Relaxed structures from a DFT study of O on C's site at the C core of the Frank partial of vacancy type in SiC (P63mc)

They can include metastable forms and reference structures, such as a clean host or a free molecule. Learned potentials proposed many of the starting structures, and made any amorphous part.

The defect in the dipole's cell (C359OSi360, charge -1, net moment 1 μB), relaxed in r2SCAN:
720
Lattice="15.9459 -19.0004 0.0069 16.0182 19.0004 0.1043 0 0 12.3107" pbc="T T T"
C 15.936 -9.075 0.033
Si 19.472 -8.433 0.049
C 14.197 -6.491 0.05
C 10.735 -3.762 0.031
C 21.251 -8.992 0.051
C 19.481 -6.544 0.07
Si 15.982 -5.93 0.067
Si 21.235 -5.864 0.073
C 16.033 -4.06 0.099
C 21.253 -3.997 0.092
Si 17.795 -3.437 0.106
Si 12.563 -3.343 0.085
C 17.878 -1.564 0.143
C 12.755 -1.52 0.131
Si 16.136 -0.937 0.149
Si 21.358 -0.913 0.147
C 9.028 2.966 0.052
C 14.29 3.409 0.147
C 19.49 3.423 0.149
Si 10.757 3.785 0.118
Si 21.246 3.992 0.143
Si 16.028 4.055 0.142
C 10.701 5.632 0.097
Si 7.117 5.756 0.059
C 16.009 5.93 0.116
C 21.274 5.853 0.106
Si 12.463 6.385 0.106
Si 17.768 6.573 0.112
C 7.125 7.665 0.059
C 12.471 8.261 0.089
C 17.768 8.466 0.091
Si 10.66 8.684 0.079
Si 15.991 9.081 0.089
Si 11.055 -0.862 0.159
C 11.143 0.929 0.193
C 16.124 0.929 0.18
Si 9.382 1.186 0.192
Si 14.384 1.547 0.188
Si 19.536 1.552 0.214
C 21.274 0.917 0.298
C 25.257 0.461 1.347
C 4.532 -0.345 1.387
Si 0.794 0.323 1.44
Si 6.503 0.276 1.362
C 16.782 -16.753 1.481
C 18.618 -14.199 1.528
C 13.232 -14.039 1.507
Si 15.032 -13.49 1.52
C 15.041 -11.572 1.547
C 9.729 -11.1 1.523
Si 13.286 -10.825 1.54
C 7.944 -8.387 1.51
Si 11.515 -8.154 1.544
C 6.171 -5.659 1.492
Si 7.973 -5.195 1.491
C 8.024 -3.261 1.461
C 2.636 -2.895 1.462
Si 4.479 -2.282 1.451
Si 24.229 -1.103 1.538
C 30.891 -0.306 1.547
Si 27.185 0.531 1.483
C 6.353 2.319 1.494
Si 2.67 2.875 1.484
Si 20.409 -13.516 1.553
C 20.401 -11.584 1.575
Si 18.608 -10.996 1.565
C 18.598 -9.095 1.582
C 13.267 -8.936 1.558
C 23.924 -8.744 1.599
Si 16.83 -8.457 1.578
Si 22.118 -8.304 1.595
C 16.844 -6.568 1.603
C 22.118 -6.435 1.609
C 11.522 -6.278 1.561
Si 18.609 -5.936 1.612
Si 13.338 -5.834 1.592
Si 23.865 -5.71 1.599
C 18.647 -4.063 1.639
C 13.398 -3.985 1.633
C 23.844 -3.889 1.596
Si 15.181 -3.418 1.644
Si 20.396 -3.403 1.639
Si 9.887 -3.114 1.592
Si 25.497 -2.976 1.592
C 29.109 -2.933 1.57
O 8.769 0.709 1.599
C 27.363 2.521 1.567
Si 29.187 3.025 1.582
Si 8.05 3.307 1.617
Si 23.875 3.802 1.578
C 8.032 5.228 1.603
C 23.931 5.648 1.591
Si 25.752 6.004 1.606
Si 9.774 6.099 1.633
Si 20.413 6.512 1.643
C 9.796 7.986 1.62
Si 7.981 8.376 1.601
C 15.122 8.422 1.63
C 20.417 8.394 1.625
Si 23.993 8.726 1.614
Si 13.328 8.941 1.627
Si 18.655 9.081 1.626
C 13.319 10.842 1.607
C 18.643 10.98 1.61
Si 11.51 11.299 1.6
Si 22.206 11.428 1.611
Si 16.859 11.637 1.606
C 11.496 13.215 1.589
C 16.844 13.559 1.589
Si 13.218 14.089 1.582
Si 18.645 14.184 1.588
Si 14.973 16.756 1.562
C 15.28 -1.554 1.687
C 20.492 -1.542 1.679
C 10.315 -1.405 1.702
Si 13.545 -0.924 1.707
Si 18.731 -0.936 1.687
C 13.549 0.921 1.738
C 18.693 0.929 1.743
Si 16.953 1.561 1.72
C 11.661 3.318 1.684
C 16.893 3.438 1.684
C 22.09 3.361 1.686
Si 13.395 3.983 1.681
Si 18.638 4.056 1.683
C 13.367 5.838 1.651
C 18.639 5.933 1.654
Si 15.12 6.534 1.651
Si 11.792 1.494 1.775
Si 22.166 1.516 1.876
Si 24.477 1.276 2.832
C 7.107 -0.483 2.937
Si 3.572 0.299 2.944
C 14.038 -16.692 3.013
Si 15.874 -16.1 3.024
Si 12.381 -13.299 3.05
Si 8.843 -7.848 3.05
C 8.829 -5.952 3.037
Si 5.314 -4.93 3.025
C 5.349 -3.001 2.999
Si 7.185 -2.42 2.987
C 1.712 -0.325 2.973
C 28.057 -0.27 3.045
C 3.584 2.237 3.018
Si 5.407 2.912 3.043
C 15.913 -14.174 3.055
Si 17.714 -13.558 3.07
C 17.717 -11.637 3.097
C 12.382 -11.386 3.075
Si 15.943 -10.971 3.091
Si 21.265 -10.885 3.122
Si 10.636 -10.57 3.066
C 15.936 -9.075 3.11
C 21.252 -8.994 3.129
C 10.599 -8.682 3.078
Si 14.178 -8.369 3.103
Si 19.473 -8.434 3.127
Si 24.798 -8.04 3.139
C 14.197 -6.492 3.128
C 19.481 -6.545 3.147
C 24.8 -6.168 3.137
Si 15.981 -5.93 3.144
Si 10.665 -5.6 3.114
Si 26.521 -5.268 3.134
Si 22.991 -3.315 3.134
C 26.493 -3.338 3.128
Si 28.158 -2.334 3.103
C 23.156 -1.419 3.109
Si 29.96 0.355 3.081
C 24.696 3.094 3.095
Si 26.542 3.324 3.115
C 5.381 4.879 3.086
C 26.6 5.246 3.14
Si 7.12 5.742 3.138
Si 23.073 6.332 3.142
C 7.127 7.656 3.137
C 10.663 10.563 3.14
C 21.305 10.851 3.149
C 15.974 10.981 3.147
Si 14.174 11.552 3.142
Si 19.539 11.593 3.147
C 14.147 13.494 3.124
C 19.529 13.509 3.13
Si 15.929 14.189 3.123
C 15.9 16.117 3.105
Si 17.728 16.752 3.098
Si 21.236 -5.865 3.15
C 16.031 -4.06 3.177
C 21.254 -3.998 3.169
C 10.719 -3.76 3.175
Si 17.793 -3.437 3.183
Si 12.545 -3.342 3.182
C 17.873 -1.563 3.221
Si 16.129 -0.935 3.228
Si 21.359 -0.912 3.224
C 8.932 2.841 3.198
C 14.287 3.405 3.221
C 19.491 3.423 3.226
Si 10.685 3.714 3.211
Si 21.246 3.992 3.22
Si 16.023 4.054 3.217
C 10.675 5.592 3.179
C 16.007 5.928 3.193
C 21.274 5.853 3.183
Si 12.445 6.365 3.185
Si 17.766 6.572 3.189
C 12.465 8.249 3.167
C 23.076 8.205 3.151
C 17.767 8.464 3.168
Si 10.657 8.679 3.158
Si 21.321 8.962 3.159
Si 15.989 9.077 3.166
C 12.693 -1.516 3.26
Si 10.961 -0.877 3.299
Si 8.927 0.875 3.287
C 10.879 0.896 3.289
C 16.115 0.93 3.256
Si 14.37 1.544 3.262
Si 19.537 1.552 3.291
C 21.274 0.917 3.375
Si 6.234 0.207 4.404
C 25.258 0.461 4.424
C 7.993 -3.321 4.527
C 2.614 -2.908 4.54
Si 4.441 -2.309 4.525
C 4.412 -0.364 4.504
Si 0.785 0.322 4.52
C 16.778 -16.754 4.56
C 18.616 -14.2 4.606
C 13.232 -14.039 4.584
Si 15.032 -13.491 4.597
Si 20.406 -13.516 4.631
C 15.042 -11.572 4.624
C 9.729 -11.101 4.601
Si 18.608 -10.996 4.642
Si 13.286 -10.826 4.618
C 13.268 -8.937 4.636
C 7.943 -8.388 4.588
Si 11.516 -8.158 4.625
C 11.526 -6.284 4.648
C 6.161 -5.674 4.569
Si 7.965 -5.218 4.559
C 29.107 -2.934 4.648
Si 24.229 -1.103 4.615
C 30.887 -0.307 4.626
Si 27.185 0.531 4.56
C 6.309 2.283 4.591
C 27.363 2.52 4.645
Si 2.664 2.874 4.562
Si 14.97 16.754 4.64
C 20.4 -11.584 4.653
C 18.598 -9.095 4.659
C 23.925 -8.746 4.676
Si 16.83 -8.457 4.655
Si 22.118 -8.305 4.672
C 16.845 -6.568 4.679
C 22.118 -6.436 4.686
Si 18.61 -5.936 4.689
Si 13.341 -5.837 4.671
Si 23.866 -5.71 4.677
C 18.648 -4.063 4.715
C 13.402 -3.989 4.714
C 23.844 -3.889 4.674
Si 15.181 -3.418 4.722
Si 20.397 -3.403 4.716
Si 9.813 -3.027 4.697
Si 25.498 -2.977 4.669
Si 29.187 3.025 4.66
Si 8.018 3.288 4.703
C 11.656 3.303 4.749
Si 23.876 3.802 4.655
Si 13.388 3.976 4.75
C 8.021 5.217 4.695
C 23.931 5.647 4.669
C 13.362 5.832 4.727
C 18.639 5.933 4.731
Si 25.753 6.003 4.683
Si 9.767 6.089 4.711
Si 15.117 6.531 4.726
Si 20.413 6.511 4.72
C 9.795 7.979 4.698
Si 7.98 8.373 4.678
C 15.12 8.42 4.708
C 20.417 8.393 4.702
Si 23.993 8.725 4.692
Si 13.326 8.937 4.702
Si 18.654 9.079 4.703
C 13.318 10.839 4.683
C 18.641 10.977 4.688
Si 11.51 11.297 4.677
Si 22.201 11.421 4.688
Si 16.857 11.633 4.683
C 11.496 13.214 4.666
C 16.837 13.553 4.666
Si 13.217 14.087 4.66
Si 18.635 14.173 4.664
C 15.276 -1.553 4.765
C 20.492 -1.542 4.756
Si 13.542 -0.918 4.786
Si 18.731 -0.936 4.762
C 13.513 0.924 4.79
C 18.693 0.929 4.817
Si 11.735 1.478 4.81
Si 16.951 1.562 4.791
C 16.893 3.439 4.758
C 22.091 3.361 4.763
Si 18.638 4.057 4.759
C 9.93 -1.199 4.873
Si 22.167 1.516 4.952
C 8.746 -0.105 5.148
C 7.263 -0.565 5.755
Si 24.477 1.275 5.909
Si 7.17 -2.509 6.018
Si 3.528 0.301 6.043
C 14.037 -16.693 6.091
Si 15.872 -16.1 6.104
C 15.911 -14.174 6.133
Si 17.712 -13.557 6.148
Si 12.381 -13.3 6.128
Si 10.635 -10.572 6.144
Si 8.846 -7.849 6.127
C 8.833 -5.953 6.112
Si 5.309 -4.946 6.1
C 5.335 -3.012 6.073
C 1.691 -0.327 6.064
C 28.056 -0.27 6.123
C 3.569 2.238 6.103
Si 5.39 2.912 6.123
C 17.716 -11.636 6.175
C 12.382 -11.387 6.153
Si 15.943 -10.971 6.168
Si 21.263 -10.883 6.199
C 15.936 -9.076 6.188
C 21.252 -8.993 6.207
C 10.598 -8.684 6.156
Si 14.179 -8.369 6.181
Si 19.473 -8.433 6.204
Si 24.798 -8.04 6.216
C 14.2 -6.493 6.206
C 19.482 -6.545 6.224
C 24.8 -6.168 6.215
Si 15.983 -5.93 6.221
Si 21.236 -5.864 6.227
Si 10.663 -5.578 6.181
Si 26.521 -5.268 6.212
C 21.254 -3.998 6.246
C 10.713 -3.718 6.23
Si 22.992 -3.316 6.211
C 26.492 -3.338 6.206
Si 28.157 -2.334 6.182
C 23.157 -1.419 6.185
Si 29.958 0.355 6.161
C 24.695 3.093 6.173
Si 26.542 3.324 6.193
C 5.374 4.879 6.167
C 26.599 5.246 6.218
Si 7.113 5.748 6.216
Si 23.073 6.331 6.219
C 7.124 7.659 6.216
C 23.076 8.205 6.229
C 12.466 8.251 6.245
C 17.767 8.464 6.246
Si 10.658 8.679 6.233
Si 21.32 8.959 6.238
Si 15.989 9.077 6.243
C 10.663 10.563 6.217
C 21.303 10.848 6.229
C 15.973 10.981 6.225
Si 14.173 11.551 6.219
Si 19.537 11.588 6.225
C 14.145 13.493 6.202
C 19.524 13.505 6.208
Si 15.926 14.187 6.201
C 15.896 16.115 6.184
Si 17.72 16.749 6.18
C 16.035 -4.06 6.253
Si 17.796 -3.436 6.259
Si 12.549 -3.339 6.255
C 17.875 -1.563 6.296
C 12.685 -1.513 6.327
Si 16.131 -0.934 6.3
Si 21.361 -0.912 6.3
C 16.109 0.932 6.321
Si 14.36 1.548 6.32
C 8.978 2.86 6.267
C 14.286 3.408 6.291
C 19.492 3.424 6.302
Si 10.721 3.734 6.283
Si 21.247 3.992 6.297
Si 16.024 4.055 6.291
C 10.685 5.599 6.256
C 16.007 5.929 6.269
C 21.275 5.853 6.261
Si 12.451 6.37 6.261
Si 17.767 6.572 6.265
Si 10.966 -0.873 6.369
C 11.031 0.915 6.417
Si 19.539 1.553 6.364
C 21.277 0.918 6.451
Si 9.21 1.015 6.527
Si 6.363 0.225 7.41
C 4.487 -0.356 7.535
C 25.257 0.461 7.502
C 16.775 -16.753 7.642
C 6.164 -5.674 7.645
Si 7.971 -5.222 7.635
C 7.999 -3.321 7.592
C 2.624 -2.901 7.617
Si 4.455 -2.304 7.599
Si 0.779 0.323 7.605
Si 27.184 0.531 7.639
Si 2.659 2.878 7.644
C 18.613 -14.198 7.686
C 13.231 -14.039 7.662
Si 15.031 -13.49 7.676
Si 20.402 -13.514 7.709
C 15.041 -11.572 7.702
C 20.398 -11.582 7.731
C 9.728 -11.103 7.679
Si 18.606 -10.995 7.72
Si 13.285 -10.825 7.696
C 18.598 -9.095 7.737
C 13.266 -8.935 7.713
Si 16.83 -8.457 7.733
C 7.944 -8.387 7.666
Si 11.514 -8.151 7.699
C 11.523 -6.272 7.717
Si 13.342 -5.835 7.746
Si 25.498 -2.976 7.747
C 29.107 -2.934 7.727
Si 24.228 -1.103 7.693
C 30.884 -0.307 7.708
C 6.344 2.291 7.651
C 27.363 2.52 7.723
Si 29.186 3.025 7.739
Si 23.875 3.801 7.733
C 23.93 5.647 7.746
C 11.495 13.215 7.744
C 16.839 13.556 7.744
Si 13.217 14.088 7.738
Si 18.638 14.176 7.742
Si 14.969 16.755 7.72
C 23.925 -8.742 7.753
Si 22.118 -8.303 7.75
C 16.847 -6.569 7.756
C 22.118 -6.434 7.764
Si 18.611 -5.936 7.766
Si 23.866 -5.709 7.754
C 18.65 -4.063 7.791
C 13.404 -3.987 7.786
C 23.844 -3.889 7.752
Si 15.186 -3.419 7.796
Si 20.398 -3.403 7.792
Si 9.82 -3.013 7.768
C 15.282 -1.554 7.837
C 20.495 -1.542 7.831
Si 18.736 -0.936 7.836
Si 8.034 3.309 7.776
C 11.68 3.324 7.831
C 16.895 3.44 7.832
C 22.089 3.361 7.841
Si 13.409 3.99 7.828
Si 18.639 4.057 7.835
C 8.025 5.225 7.766
C 13.372 5.842 7.804
C 18.64 5.933 7.808
Si 25.752 6.002 7.761
Si 9.773 6.097 7.786
Si 15.124 6.537 7.804
Si 20.414 6.511 7.797
C 9.795 7.983 7.774
Si 7.98 8.379 7.753
C 15.123 8.424 7.786
C 20.417 8.393 7.78
Si 23.993 8.725 7.77
Si 13.328 8.941 7.78
Si 18.655 9.08 7.781
C 13.319 10.841 7.761
C 18.641 10.977 7.767
Si 11.51 11.299 7.754
Si 22.202 11.419 7.766
Si 16.858 11.635 7.761
C 9.951 -1.181 7.945
Si 13.552 -0.916 7.855
C 13.57 0.927 7.88
C 18.696 0.929 7.889
Si 11.829 1.508 7.917
Si 16.956 1.563 7.859
Si 22.165 1.516 8.031
C 8.767 -0.076 8.204
C 7.289 -0.559 8.801
Si 24.476 1.276 8.988
C 5.349 -3.001 9.147
Si 7.187 -2.506 9.086
C 1.72 -0.322 9.132
Si 3.578 0.307 9.106
C 14.037 -16.692 9.17
Si 15.872 -16.099 9.183
C 15.911 -14.173 9.212
Si 17.712 -13.556 9.227
Si 12.381 -13.299 9.205
C 12.382 -11.387 9.23
Si 15.942 -10.971 9.246
Si 10.635 -10.572 9.22
C 10.599 -8.685 9.23
Si 8.847 -7.847 9.205
C 8.836 -5.949 9.19
Si 5.316 -4.941 9.177
C 28.055 -0.27 9.202
Si 29.958 0.355 9.241
C 3.587 2.24 9.174
Si 5.408 2.912 9.197
C 5.38 4.88 9.239
C 17.716 -11.636 9.253
Si 21.261 -10.878 9.276
C 15.937 -9.076 9.265
C 21.25 -8.99 9.284
Si 14.18 -8.37 9.257
Si 19.472 -8.432 9.282
Si 24.798 -8.038 9.293
C 14.201 -6.494 9.28
C 19.481 -6.544 9.303
C 24.8 -6.167 9.293
Si 15.985 -5.931 9.297
Si 21.235 -5.864 9.306
Si 10.666 -5.574 9.254
Si 26.521 -5.267 9.29
C 16.039 -4.062 9.327
C 21.253 -3.997 9.324
C 10.719 -3.71 9.298
Si 17.8 -3.437 9.335
Si 12.556 -3.337 9.327
Si 22.991 -3.315 9.29
C 26.492 -3.337 9.284
Si 28.157 -2.333 9.26
C 23.156 -1.418 9.264
C 8.995 2.876 9.333
C 24.695 3.094 9.251
Si 26.541 3.324 9.271
C 26.599 5.246 9.296
C 10.69 5.612 9.333
Si 7.11 5.763 9.286
C 16.013 5.933 9.347
C 21.274 5.853 9.339
Si 23.073 6.332 9.297
Si 12.458 6.377 9.339
Si 17.771 6.574 9.344
C 7.122 7.669 9.288
C 23.076 8.206 9.307
C 12.468 8.257 9.322
C 17.769 8.466 9.324
Si 10.659 8.684 9.31
Si 21.321 8.961 9.316
Si 15.992 9.081 9.321
C 10.663 10.566 9.294
C 21.304 10.85 9.307
C 15.975 10.984 9.304
Si 14.175 11.554 9.297
Si 19.539 11.591 9.303
C 14.147 13.495 9.28
C 19.529 13.51 9.285
Si 15.93 14.19 9.28
C 15.903 16.119 9.262
Si 17.732 16.754 9.259
C 17.886 -1.565 9.369
C 12.704 -1.511 9.396
Si 10.993 -0.863 9.441
Si 16.148 -0.935 9.372
Si 21.359 -0.913 9.378
C 16.141 0.93 9.399
Si 14.41 1.554 9.399
Si 19.534 1.552 9.443
C 14.302 3.414 9.369
C 19.489 3.423 9.38
Si 10.74 3.752 9.36
Si 21.245 3.992 9.376
Si 16.035 4.059 9.369
C 11.06 0.928 9.485
C 21.272 0.917 9.529
Si 9.235 1.033 9.6
Si 6.385 0.24 10.511
C 4.513 -0.35 10.612
C 25.256 0.462 10.58
C 16.783 -16.752 10.716
C 13.231 -14.039 10.74
C 7.945 -8.384 10.743
C 6.168 -5.667 10.723
Si 7.975 -5.215 10.714
C 8.009 -3.311 10.668
C 2.636 -2.896 10.695
Si 4.473 -2.296 10.68
Si 0.798 0.325 10.679
Si 27.183 0.531 10.717
C 6.363 2.305 10.727
Si 2.669 2.876 10.721
C 18.617 -14.198 10.762
Si 15.031 -13.49 10.754
Si 20.407 -13.514 10.786
C 15.041 -11.572 10.78
C 20.4 -11.582 10.807
C 9.729 -11.1 10.756
Si 18.607 -10.995 10.798
Si 13.286 -10.826 10.773
C 18.597 -9.094 10.815
C 13.268 -8.937 10.79
C 23.923 -8.741 10.831
Si 16.83 -8.457 10.811
Si 22.117 -8.302 10.828
Si 11.516 -8.158 10.772
C 16.845 -6.568 10.835
C 22.117 -6.433 10.842
C 11.528 -6.285 10.783
Si 18.61 -5.935 10.845
Si 13.344 -5.838 10.82
Si 23.865 -5.709 10.832
C 23.843 -3.888 10.83
Si 9.831 -3.012 10.841
Si 25.497 -2.976 10.825
C 29.11 -2.932 10.804
Si 24.228 -1.103 10.771
C 30.893 -0.305 10.782
C 27.362 2.521 10.801
Si 29.186 3.025 10.817
Si 8.046 3.354 10.833
Si 23.874 3.801 10.811
C 8.021 5.253 10.829
C 23.93 5.647 10.824
Si 25.752 6.003 10.839
Si 7.979 8.38 10.832
Si 23.994 8.727 10.848
C 13.32 10.844 10.839
C 18.643 10.98 10.845
Si 11.511 11.3 10.832
Si 22.203 11.424 10.844
Si 16.859 11.637 10.84
C 11.496 13.216 10.822
C 16.844 13.559 10.822
Si 13.218 14.089 10.816
Si 18.644 14.181 10.821
Si 14.974 16.757 10.798
C 18.648 -4.062 10.871
C 13.411 -3.991 10.856
Si 15.192 -3.421 10.87
Si 20.397 -3.403 10.872
C 15.308 -1.558 10.905
C 20.493 -1.542 10.912
Si 13.589 -0.916 10.916
Si 18.733 -0.937 10.918
C 13.614 0.927 10.941
Si 16.956 1.562 10.949
C 11.701 3.337 10.903
C 16.894 3.439 10.916
C 22.089 3.361 10.919
Si 13.423 3.998 10.905
Si 18.638 4.057 10.916
C 13.379 5.849 10.882
C 18.64 5.933 10.887
Si 9.777 6.11 10.862
Si 15.128 6.54 10.882
Si 20.414 6.512 10.876
C 9.796 7.992 10.85
C 15.125 8.426 10.863
C 20.418 8.394 10.859
Si 13.33 8.945 10.858
Si 18.655 9.082 10.86
C 9.974 -1.174 11.005
C 18.695 0.928 10.974
Si 11.892 1.524 10.968
Si 22.164 1.516 11.108
C 8.799 -0.053 11.265
C 7.336 -0.53 11.903
Si 24.476 1.276 12.065
C 14.039 -16.692 12.246
C 5.367 -2.987 12.228
Si 7.213 -2.48 12.173
C 1.729 -0.321 12.208
Si 3.601 0.306 12.195
C 3.593 2.241 12.249
Si 15.875 -16.099 12.259
C 15.913 -14.173 12.288
Si 17.714 -13.557 12.303
Si 12.38 -13.299 12.283
C 17.717 -11.636 12.33
C 12.382 -11.386 12.308
Si 15.943 -10.971 12.324
Si 10.635 -10.57 12.298
C 10.599 -8.68 12.308
Si 14.178 -8.369 12.336
Si 8.844 -7.844 12.285
C 8.831 -5.944 12.272
Si 10.671 -5.601 12.317
Si 5.323 -4.928 12.256
Si 28.158 -2.333 12.337
C 23.155 -1.419 12.342
C 28.057 -0.27 12.278
Si 29.962 0.356 12.316
Si 5.413 2.913 12.278
C 24.695 3.094 12.328
Si 26.541 3.325 12.349
C 5.383 4.881 12.315
C 15.906 16.12 12.339
Si 17.737 16.757 12.336
Si 21.263 -10.881 12.354
Si 24.798 -8.039 12.372
C 24.8 -6.167 12.37
Si 26.521 -5.268 12.367
Si 22.991 -3.315 12.368
C 26.493 -3.337 12.361
C 26.599 5.246 12.374
Si 23.073 6.332 12.375
C 23.076 8.206 12.384
Si 21.322 8.963 12.394
C 10.663 10.566 12.373
C 21.306 10.854 12.385
C 15.975 10.984 12.382
Si 14.175 11.554 12.375
Si 19.542 11.596 12.381
C 14.148 13.496 12.358
C 19.535 13.516 12.363
Si 15.932 14.192 12.357
